First-principles data

| crystal | space group | theory | result |
|---|---|---|---|
| Ga5InN6 | P3m1 | PBE0 | calculated largest gap near EF 2.740 eV; calculated highest occupied to lowest unoccupied eigenvalue gap 2.740 eV |
| ordered AlP0.75As0.25 | R3m, No. 160 | PBE | minimum optical phonon frequency ω_min at the Γ point (imaginary modes negative) 70.16 cm^-1 |